DFT results

Compound, Space group, System, Method, Average nearest-neighbor distance ⟨dNN⟩ [Å], Film thickness (nucleus to nucleus) [Å], Shortest interatomic contact [Å]
SrAg4Ge2, Cmmm, "(100) surface, 6.6 Å film", r²SCAN, 2.679, 4.833, 2.453
Ti6InSb2, "P-62m, hexagonal", "(10-10) facet, film 6.3 angstroms in thickness", r²SCAN, 2.779, 4.310, 2.738
Tl4InI5, "Immm, orthorhombic", "(010) facet, film 3.4 angstroms in thickness", HSE, 3.542, 0.000, 3.518
C54 TiGe2, Fddd, "(010) surface, 10.7 Å film", r²SCAN, 2.604, 9.851, 2.553